{"compound": "58.7In2O3–28.6SiO2–12.7SnO2 glass (mol%)", "method": "r2SCAN+rVV10", "remark": "a learned potential made the glass", "gravimetric density [g/cm^3]": 6.130, "Young's modulus (Y) [GPa]": 104.566, "mean cation coordination number": 5.388, "average bond length d_avg [Å]": 2.080, "ΔE_form [eV atom⁻¹]": -2.023}
{"compound": "43.6BaO–21.2Al2O3–35.2HfO2 glass (mol%)", "method": "r2SCAN+rVV10", "remark": "a learned potential made the glass", "specific mass [g/cm^3]": 5.71}
{"compound": "amorphous Ti30Mg28Zr23N19", "method": "r²SCAN", "remark": "a learned potential made the glass; some cells are partly ordered", "specific mass [g/cm^3]": 4.21}
{"compound": "amorphous Al39Si36Sr25 oxide", "method": "a learned potential", "specific mass [g/cm^3]": 3.082, "number density n [atoms/nm³]": 70.357, "mean cation coordination number": 4.804}
{"compound": "Co42Fe38B20 glass", "method": "r²SCAN", "remark": "a learned potential made the glass", "gravimetric density [g/cm^3]": 7.843, "mean coordination": 12.23, "average bond length d_avg [Å]": 2.445, "ΔE_form [eV atom⁻¹]": 0.005}
{"compound": "Ge48Sn13Te23Se16 glass", "method": "r2SCAN+rVV10", "remark": "a learned potential made the glass", "specific mass [g/cm^3]": 5.44}
{"compound": "67.9Al2O3–15.6La2O3–16.5SiO2 glass (mol%)", "method": "r2SCAN+rVV10", "remark": "a learned potential made the glass", "gravimetric density [g/cm^3]": 3.793, "Young's modulus (Y) [GPa]": 124.987, "mean cation coordination number": 4.939, "average bond length d_avg [Å]": 1.974, "ΔE_form [eV atom⁻¹]": -3.309}
{"compound": "As21Ge18Se61 glass", "method": "r2SCAN+rVV10", "remark": "a learned potential made the glass", "gravimetric density [g/cm^3]": 4.280, "Young's modulus (Y) [GPa]": 15.511, "mean coordination": 2.563, "average bond length d_avg [Å]": 2.404, "ΔE_form [eV atom⁻¹]": -0.126}
{"compound": "Sb16Te69Se15 glass", "method": "r2SCAN+rVV10", "remark": "a learned potential made the glass", "specific mass [g/cm^3]": 5.67}
{"compound": "42.1Al2O3–23.1Y2O3–34.7SiO2 glass (mol%)", "method": "r2SCAN+rVV10", "remark": "a learned potential made the glass", "specific mass [g/cm^3]": 3.63}
{"compound": "amorphous Ge16S84", "method": "r2SCAN+rVV10", "remark": "a learned potential made the glass", "specific mass [g/cm^3]": 2.33}
{"compound": "amorphous La2Si2O7", "method": "r2SCAN+rVV10", "remark": "a learned potential made the glass", "mass per unit volume [g/cm^3]": 4.70}
{"compound": "amorphous Si93Mg7 oxynitride with 82% N", "method": "r2SCAN+rVV10", "remark": "a learned potential made the glass", "specific mass [g/cm^3]": 2.93}
{"compound": "49.7HfO2–18.3La2O3–18.9ZrO2–13TiO2 glass (mol%)", "method": "r2SCAN+rVV10", "remark": "a learned potential made the glass", "gravimetric density [g/cm^3]": 7.158, "Young's modulus (Y) [GPa]": 122.435, "mean cation coordination number": 6.552, "average bond length d_avg [Å]": 2.238, "ΔE_form [eV atom⁻¹]": -3.711}
{"compound": "Sb48Ga8Te44 glass", "method": "r2SCAN+rVV10", "remark": "a learned potential made the glass", "specific mass [g/cm^3]": 5.86}
{"compound": "amorphous Al63Sc23Si14 oxynitride with 50% N", "method": "r2SCAN+rVV10", "remark": "a learned potential made the glass", "specific mass [g/cm^3]": 3.22}